Simulation summary

DFT-HSE06 predicts that monoclinic Bi4SiGeO10 (Cm) (remark: doubtful: it includes the strain energy of another functional's geometry) has a mixing enthalpy with respect to Cmc21 Bi2SiO5 and Cmc21 Bi2GeO5 of 2.413 meV per atom.